First-principles data

Cleavage on the (210) plane of TiC [Fm-3m] was studied in DFT (r2SCAN) (remark: this method missed its lab check; may depend on the slab's thickness; leaves out plastic flow and lattice trapping), where its Griffith critical stress intensity factor K_Ic equals 1.62 MPa m^0.5.